* tsumoite (BiTe): Boltzmann transport at a constant relaxation time (r²SCAN's bands fitted to HSE06's, with spin-orbit coupling) Fermi surface complexity factor at 300 K for a hole concentration of 10²⁰ cm⁻³ 3.7
* antiperovskite Ba3SnO [Pm-3m]: Boltzmann transport at a constant relaxation time (r²SCAN's bands fitted to HSE06's, with spin-orbit coupling) Fermi surface complexity factor at 300 K for a hole concentration of 10²⁰ cm⁻³ 2.0
* TlTe [R3m]: Boltzmann transport at a constant relaxation time (r²SCAN's bands fitted to HSE06's, with spin-orbit coupling) Fermi surface complexity factor at 300 K for a hole concentration of 10²⁰ cm⁻³ 1.9